{"formula": "α-aluminum oxide", "case": "vacancy–fluorine defect pair (V_{O}–F_{O}), net spin 0 μB at charge +3 and 1 μB at charge +2, in a metastable form at charge +3", "xc": "HISS", "remark": "the pair isn't bound at some charges; such barriers missed their lab check, and real ones can be far lower", "Marcus activation energy for electron capture by the defect in charge state +3 [eV]": 2.41, "classical hole-capture energy barrier from the crossing of the configuration-coordinate curves, initial charge +2 [eV]": 0.69, "Marcus barrier for hole capture in charge state +2 [eV]": 0.65}
{"formula": "protonolysis reaction BBr2I(g) + HI(g) → BBrI2(g) + HBr(g)", "xc": "transition-state theory with Eckart tunneling on r2SCAN-D4//ωB97X-D3(BJ)", "remark": "the same calculation in ωB97M-V missed its lab check on rates", "log10 of the bimolecular rate constant in cm³/(molecule·s) at 100 °C (high-pressure limit)": -23.8, "log10 of the bimolecular rate constant in cm³/(molecule·s) at 200 °C (high-pressure limit)": -21.6, "log10 of the bimolecular rate constant in cm³/(molecule·s) at 300 °C (high-pressure limit)": -20.1, "log10 of the bimolecular rate constant in cm³/(molecule·s) at 400 °C (high-pressure limit)": -19.0}
{"formula": "solid Fe(C8H13SeSi)(C5H5) (C8H13SeSi has SMILES C[Si](C)(C)[Se]c1ccc[cH-]1)", "case": "molecular crystal, space group Pnma, 4 formula units per primitive cell", "xc": "r2SCAN-D4//rev-vdW-DF2", "remark": "the same calculation in rev-vdW-DF2 missed its lab check on differences between like compounds; melting and decomposition are ignored; this method overstates metal-organics' vapor pressures, on average over tenfold", "log10 VP (Pa, 25 °C)": 0.6, "log10 VP (Pa, 50 °C)": 1.9, "log10 VP (Pa, 100 °C)": 3.9, "log10 VP (Pa, 150 °C)": 5.5, "sublimation temperature at 1 Torr vapor pressure [K]": 329}
{"formula": "wurtzite GaN", "sg": "P63mc", "case": "Cd on Ga's site next to In on Ga's site, charge +1, spin 1, about C1 symmetry, nucleus: N with 3 Ga at 1.94 to 1.96 Å and 1 Cd at 2.19 Å, with the most spin", "xc": "DFT-HSE06", "p-projected spin magnetization within the atom's PAW sphere [electrons]": 0.307}
{"formula": "P6₃mc phase of ZnO with 1.39% of its zinc atoms replaced by molybdenum (5.9×10²⁰ cm⁻³)", "case": "periodic array of neutral dopants, at the undoped r2SCAN lattice, site symmetry 3m, no spin-orbit coupling", "xc": "LAK on r2SCAN geometries", "remark": "not checked against measurements", "Fermi level relative to the conduction band minimum of the undoped host at the same electron concentration with a jellium background [eV]": 1.185}
{"formula": "the gas-phase ligand exchange SiCl3CH2CH3 + Zn(C2H5)2 → SiCl2(CH2CH3)2 + Zn(C2H5)Cl", "xc": "ωB97X-D3(BJ)", "Si-C bond length in the first product (bond formed by the reaction) [Å]": 1.85, "BO_Mayer(Si–C) of the new bond in product 1": 1.12, "q_Hirshfeld(Si) in product 1 [e]": 0.37, "newly formed Zn–Cl bond distance in product 2 [Å]": 2.11, "MBO(Zn–Cl) for the new bond in the second product": 1.02, "Hirshfeld charge of the zinc atom in the second product [e]": 0.50}
{"formula": "4H-SiC(0001):H, one H per outermost Si atom", "case": "recoil ejection of SiH from the surface, kick along the outward normal to the group SiH as a whole, which has 3 Si-C bonds to the surface and whose Si lies 1.49 Å below the highest atom, 0.98 nm² cell at 0 K, one trajectory after a recoil of 13.21 eV", "xc": "r2SCAN molecular dynamics", "magnetization integrated over the atomic spheres of the SiH at 5.9 fs [Bohr magnetons]": 0.00, "magnetization integrated over the atomic spheres of the SiH at 12.59 fs [Bohr magnetons]": 0.00, "magnetization integrated over the atomic spheres of the SiH at 21.03 fs [Bohr magnetons]": 0.00, "magnetization integrated over the atomic spheres of the SiH at 34.53 fs [Bohr magnetons]": 0.16, "magnetization integrated over the atomic spheres of the SiH at 54.03 fs [Bohr magnetons]": 0.24, "magnetization integrated over the atomic spheres of the SiH at 76.53 fs [Bohr magnetons]": 0.26}
{"formula": "amorphous In-Zn oxide (In:Zn = 1:1)", "case": "O atom (bonded to 2 In and 1 Zn; 3.23 Å from the defect) at interstitial H (charge +1; as a hydroxyl; nearest metals Zn at 2.5 Å, In at 2.6 Å, In at 2.6 Å, In at 2.7 Å and In at 3.1 Å)", "xc": "DFT-r2SCAN", "remark": "such values missed their lab check; a learned potential made the glass; includes a lasting rearrangement of the glass", "oxygen-17 quadrupolar coupling C_Q [MHz]": 5.13, "EFG asymmetry parameter η": 0.37}
{"formula": "clean Pt(111)", "case": "ordered monolayer of the sulfonic acid C8H18O3S (R-SO3H → RSO3* + ½ H2, R = octyl), 4.28 molecules per nm², 2 per cell", "xc": "BEEF-vdW on rev-vdW-DF2 geometries", "remark": "not checked against measurements", "work function of the bare surface [eV]": 5.92}
{"formula": "Al(CH3)2Cl_ad → Al(CH3)Cl_ad + CH3_ad on F-precovered RuAl(100) (Al-term., 13.0 F_ad/nm²)", "case": "1.07 nm² cell", "xc": "optB88-vdW//rev-vdW-DF2", "remark": "the same calculation in rev-vdW-DF2 missed its lab check on clean surfaces' barriers; the surface itself rearranges; the layer rearranges into a higher form than its reference, and a lower one may exist; an adsorbed state may be short-lived; the barrier may be too high, as the path starts above the reactants' lowest state", "activation energy from the adsorbed reactant [eV]": 0.86}
{"formula": "ZnO (P63mc) with Nb on 1.39% of the Zn sites (5.9×10²⁰ cm⁻³)", "case": "periodic array of neutral dopants, at the undoped r2SCAN lattice, site symmetry m, no spin-orbit coupling", "xc": "LAK on r2SCAN geometries", "remark": "the same calculation in HSE06 missed its lab check; another form is close in energy, and other methods may prefer it", "EF − EV [eV]": 2.622, "blue shift of the absorption edge [eV]": 1.296, "optical effective mass of the conduction electrons [m0]": 0.478, "ħω_p [eV]": 1.84}
{"formula": "H2_ad on the IrAl(110) facet terminated by both Al and Ir and already bearing H adatoms at an areal density of 11.7 nm⁻²", "case": "1.02 nm² cell", "xc": "rev-vdW-DF2", "net atoms-in-molecules (AIM) charge of the adsorbate [e]": -0.01, "adsorption-induced work function shift Δφ [eV]": -0.02, "highest harmonic vibrational frequency of the adsorbate [cm^-1]": 4279}
{"formula": "gaseous LaCl2(NiPr2)", "case": "name: dichloro(diisopropylamido)lanthanum", "xc": "G0W0@ωB97X-D3(BJ)//ωB97X-D3(BJ)", "remark": "not checked against measurements", "negative of the energy of occupied level 7 relative to vacuum, counted from the highest, degenerate levels grouped [eV]": 12.2, "negative of the energy of occupied level 8 relative to vacuum, counted from the highest, degenerate levels grouped [eV]": 12.6, "negative of the energy of occupied level 9 relative to vacuum, counted from the highest, degenerate levels grouped [eV]": 13.1, "negative of the energy of occupied level 10 relative to vacuum, counted from the highest, degenerate levels grouped [eV]": 13.3, "negative of the energy of occupied level 11 relative to vacuum, counted from the highest, degenerate levels grouped [eV]": 14.3, "negative of the energy of occupied level 12 relative to vacuum, counted from the highest, degenerate levels grouped [eV]": 15.1}
{"formula": "Si(100)-(2×1) with the dangling bond of each dimer atom saturated by H", "case": "those unreacted Si-H bonds that were held in place (6 per cell) around the step Si-H* + HfCp(NMe2)3 → Si-Hf(C5H5)(NMe2)2* + HNMe2, 1.2 nm² cell", "xc": "finite-field PBEsol", "remark": "not checked against measurements; each bond is taken as a local mode", "ΣI_IR of their stretches (before the step, E ∥ surface normal) [km/mol]": 82}
{"formula": "amorphous In-Ga oxide (In:Ga = 1:5)", "case": "Ga atom (bonded to 5 O; 3.95 Å from the defect) at an O vacancy holding one H (charge -1; as H on metal; the missing O was bonded to 1 In and 2 Ga; nearest metals Ga at 1.3 Å, Ga at 2.0 Å, In at 2.2 Å, Ga at 3.5 Å and Ga at 3.6 Å)", "xc": "DFT-r2SCAN", "remark": "such values missed their lab check; a learned potential made the glass; metals trap two of the electrons, and in HSE06 such forms are almost never as stable as charge +1", "⁷¹Ga quadrupolar coupling constant C_Q [MHz]": 13.9, "EFG asymmetry parameter η": 0.65}
{"formula": "amorphous ZnSnO3 network", "case": "reaction Sn-O + H2O → Sn-OH + H-O of one molecule with one Sn-O bond, at one 2.29 Å bond picked for a low product, with the attacked Sn bonded to 6 O, and the leaving O to 2 Zn and 2 Sn at angles of 97°, 102° and 133° to the bond", "xc": "PBE0-D3(BJ) on r2SCAN+rVV10 geometries", "remark": "the same calculation in r2SCAN+rVV10 missed its lab check on reaction energies; a learned potential made the glass; other bonds change too; the search is unsure in glasses with a metal; the attacked bond doesn't fully break", "energy of reaction from the separated gas molecule and glass, negative when energetically favored [eV]": -0.15}
{"formula": "Ti on Si's site near the interface of SiO2 on the polar faces of 4H-SiC", "case": "1.3 Å into the 4H-SiC from interface 2, the C face, (000-1), of 4H-SiC against SiO2, at a site bonded to 4 C", "xc": "DFT-HSE06", "remark": "one site in one model; includes a wider rearrangement of the stack; its depth differs with its charge", "Fermi level above the 4H-SiC VBM at which charge states 0 and -2 have equal formation energy [eV]": 2.70, "E_CBM − ε(0/-2) in 4H-SiC [eV]": 0.44, "0/-2 trap level above the valence band edge of amorphous SiO2 [eV]": 5.06, "(0/-2) charge transition level below the CBM of amorphous SiO2 [eV]": 2.41}
{"formula": "β-Si3N4(0001) with a mixed termination of 6.0 NH2 nm⁻² and 6.0 NH nm⁻²", "case": "etch step (*N)2(*NH)SiCl + HF(g) → (*N)2(*NH)SiF + HCl(g) (HF replacing Cl), 1.50 nm² cell", "xc": "transition-state theory on RPBE//r2SCAN+rVV10", "remark": "r2SCAN+rVV10 missed its lab check on barriers", "log₁₀ of the surface reaction rate constant k (s⁻¹) from the adsorbed state at 25 °C": -12.4, "log₁₀ of the surface reaction rate constant k (s⁻¹) from the adsorbed state at 250 °C": -1.3, "log₁₀ of the surface reaction rate constant k (s⁻¹) from the adsorbed state at 600 °C": 4.7}
{"formula": "α-cristobalite SiO2(101) with 4.9 single silanols per nm²", "case": "surface O atom (bonded to Si, and to Ni of the adsorbate; level with the adsorbate-free surface's top heavy atom) beside the adsorbed product of the step O-H* + NiCp2 → O-Ni(C5H5)* + CpH, coverage 0.61 per nm²", "xc": "r2SCAN on r2SCAN+rVV10 geometries", "remark": "the product may have lower forms", "net Bader charge of the oxygen atom in the ground state [e]": -1.44, "Bader charge on O in the core-hole state, including the charge of the hole [e]": -0.84}
{"formula": "clean Rh(111)", "case": "O atom (bonded to N) of intact adsorbed Co(CO)3(NO), coverage 1.01 per nm²", "xc": "r2SCAN ΔSCF on r2SCAN+rVV10 geometries", "remark": "not checked against measurements; at best metastable, as a reacted form is lower; a charge-transfer final state, so the main line may lie higher", "O 1s binding energy shift relative to O bonded to N in gas-phase Co(CO)3(NO) (work function of the adsorbate-free surface added) [eV]": -2.41, "electronic relaxation part of the work-function-corrected oxygen 1s XPS shift vs. O attached to N in Co(CO)3(NO) vapour (Φ of the adsorbate-free surface added) [eV]": -2.76}
{"formula": "reaction Si3H8* + Cl* → SiH3SiH2SiH2* + HCl* on Si-terminated TaSi2(10-12) precovered with 7.9 Cl per nm²", "case": "1.53 nm² cell", "xc": "RPBE//rev-vdW-DF2", "remark": "the layer has a lower arrangement that the search missed; the barrier may be too high, as the path starts above the reactants' lowest state; the surface itself rearranges; the layer rearranges into a higher form than its reference, and a lower one may exist; may include a further rebuilding of the surface; the clean surface was searched harder than the layer; it binds differently on the clean surface; the clean surface's value is doubtful", "transition-state energy relative to that on the clean surface, both referenced to the gas phase [eV]": 3.36}
{"formula": "non-crystalline Ga-Zn oxide of metal composition Ga:Zn = 2:1", "case": "Ga atom (neighbours O at 1.84, 1.85 and 1.88 Å; H at 1.54 Å; nearest metal Zn at 3.11 Å; 1.54 Å from the defect) at interstitial H (charge -1; as H on metal; nearest metals Ga at 1.5 Å, Ga at 2.6 Å, Ga at 2.8 Å, Ga at 3.1 Å and Zn at 3.1 Å)", "xc": "LAK on r2SCAN geometries", "remark": "such values missed their lab check; a learned potential made the glass; usually not the lowest form at this charge; includes a lasting rearrangement of the glass", "⁷¹Ga quadrupolar coupling constant C_Q [MHz]": -22.1, "EFG asymmetry parameter η": 0.20}
{"formula": "adsorbate-free AlN(10-10)", "case": "reaction SiH2Cl2(g) → SiH2Cl* + Cl* (dissociative adsorption; SiH2Cl goes to the N atom and Cl to the Al atom) at two bonded surface atoms (bare Al and bare N), 1.23 nm² cell", "xc": "HSE06-D3(BJ)//r2SCAN+rVV10", "remark": "not checked against measurements; the path is probably at a poor site", "product energy relative to the isolated reactants [eV]": -3.81}
{"formula": "wurtzite AlN doped with Y (25% of all cation sites), with the dopants restricted to alternating c-planes", "case": "stress-free, Al36Y12N48 cell, uniform polarization reversal through the layered hexagonal structure", "xc": "HSE06 on r2SCAN+rVV10 geometries", "remark": "not checked against measurements", "polarization switching barrier [meV per formula unit]": 190.8}